r2SCAN run on CsMgH3 [R-3m] finished: ΔH_f = -0.3 eV per atom
r2SCAN run on Nb2Mo3Si2N8 [P-6m2], no spin finished: ΔH_f = -0.9 eV per atom